Calculated properties

| Crystal | Symmetry | System | Method | Remark | Result |
|---|---|---|---|---|---|
| tetragonal In4CoPd | P4/mmm, no. 123 | - | PET-OMat-S (machine-learned potential) | - | bulk modulus B 78 GPa |
| trigonal Pt3ZrSe5Te3 | P3m1, no. 156 | bromine-on-selenium substitution (Br_{Se}) (site 5 of 5), 1 of 15 replaced | LDA | - | near-Fermi-level density of states (DOS, window half-width ≈ 0.4 eV) 0.383 states/eV per atom |
| monoclinic Ge3Se4 | C2/m, no. 12 | (110) surface plane, 14.3 Å thick film | PBEsol | - | near-Fermi-level density of states (DOS, window half-width ≈ 0.2 eV) 0.261 states/eV per atom |
| orthorhombic AuTa2 | Fmmm, no. 69 | (010) surface plane, 10.6 Å thick film | HSE06 | - | work function 4.5 eV |
| monoclinic ZnNi8Ir2 | C2/m, no. 12 | platinum-on-iridium substitution (Pt_{Ir}), 1 of 6 replaced | BEEF-vdW | - | near-Fermi-level density of states (DOS, window half-width ≈ 0.4 eV) 1.569 states/eV per atom |
| BaZnInGa2 | Imm2 | - | PBEsol | - | near-Fermi-level density of states (DOS, window half-width ≈ 0.2 eV) 0.363 states/eV per atom; polycrystalline shear modulus in the Voigt-Reuss-Hill approximation 30.85 GPa; Hill-averaged Young's modulus 77.11 GPa; Poisson's ratio (Voigt–Reuss–Hill average) 0.249; longitudinal sound speed in the polycrystalline material 3.744 km/s; polycrystalline shear wave velocity 2.163 km/s |
| orthorhombic ordered La2S0.5Se2.5 | Immm, no. 71 | neutral vacancy on the lanthanum sublattice (V_{La}) (next to 6 Se), 30 atoms per supercell, pure elements as reference | optB88-vdW | doubtful: it includes the strain energy of another functional's geometry | formation energy 8.7 eV |
| LaYBi | P4/nmm | (100) surface, 11.5 Å film | r2SCAN+SOC | - | near-Fermi-level density of states (DOS, window half-width ≈ 0.2 eV) 1.177 states/eV per atom |
| Zr2Ti2As4Te3Se | C2 | - | r2SCAN | - | near-Fermi-level density of states (DOS, window half-width ≈ 0.4 eV) 0.218 states/eV per atom; mixing energy relative to ZrTiAs2Te2 and ZrTiAs2Se2 in the Imm2 structure 16.67 meV per atom |
| orthorhombic Ca5Ge3O | Fmmm, no. 69 | silicon-on-germanium substitution (Si_{Ge}) (8-fold site), 1 of 12 replaced | HSE06 | doubtful: it includes the strain energy of another functional's geometry | substitution energy E_sub 0.5 eV |
| orthorhombic TaRb3S2Se2 | Fmm2, no. 42 | - | HSE06 | - | theoretical maximum gap around the Fermi energy 3.274 eV; theoretical energy gap between occupied and unoccupied states 3.274 eV |
| tetragonal Al4NiCo3 | P4/mmm, no. 123 | neutral vacancy on the aluminum sublattice (V_{Al}) (next to 8 Co), 32-atom supercell | PBEsol | - | near-Fermi-level density of states (DOS, window half-width ≈ 0.4 eV) 0.530 states/eV per atom; maximum site-projected spin moment 0.000 μ_B |
| triclinic Pb7Se2Te5 | P-1, no. 2 | - | DD-r2SCANH | - | theoretical maximum gap around the Fermi energy 1.094 eV; theoretical energy gap between occupied and unoccupied states 1.094 eV |
| monoclinic Sn3O4 | P21/c, no. 14 | iridium-on-tin substitution (Ir_{Sn}) (6-fold site), 1 of 12 replaced | r2SCAN+rVV10 | - | net magnetic moment of the simulation cell (spin only) 1 μ_B; maximum site-projected spin moment 0.554 μ_B |
| In6GaP4As3 | Cm | neutral Li interstitial, 28-atom cell | SG4 | - | theoretical energy gap between occupied and unoccupied states 0.000 eV |
| Nb4WMo5 | P4/mmm | - | PBEsol | - | bulk modulus B 245 GPa |
| trigonal MoN | P3m1, no. 156 | lead-on-molybdenum substitution (Pb_{Mo}), 1 of 18 replaced | PBEsol | - | substitution energy E_sub 4.9 eV |
| monoclinic TiInTlF6 | Cm, no. 8 | (010) surface plane, 12.1 Å thick film | HISS | - | theoretical E_g 3.9 eV |
| rhombohedral ScCaSe2 | R-3m, no. 166 | (10-10) surface plane, 3.4 Å thick film | PBEsol | - | work function 4.0 eV |
| Cs2VCl4Br2 | I4/mmm | (101) surface, 11.9 Å film | HSE12s | - | maximum site-projected spin moment 1.039 μ_B |
| monoclinic Ga7Zr3 | C2/m, no. 12 | (110) surface plane, 7.7 Å thick film | WC | - | near-Fermi-level density of states (DOS, window half-width ≈ 0.2 eV) 0.426 states/eV per atom |
| tetragonal Y2CaO2 | I4/mmm, no. 139 | (100) surface plane, 5.8 Å thick film | r2SCAN+D3(BJ) | - | E_surf 0.9 J m⁻² |
| tetragonal NpAsSe | P4/nmm, no. 129 | neutral vacancy on the arsenic sublattice (V_{As}), 24 atoms per supercell, pure elements as reference | r2SCAN | doubtful: it includes the strain energy of another functional's geometry | formation energy 0.9 eV |
| orthorhombic Sc4CSeS | Imma, no. 74 | - | r2SCAN | - | a-axis lattice constant 7.175 Å; b-axis length 10.33 Å; c-axis lattice parameter 7.415 Å; crystal density 3.659 g cm⁻³; average nearest-neighbour interatomic distance 2.392 Å; mean interatomic distance between selenium and its 6 nearest neighbouring atoms 2.600 Å |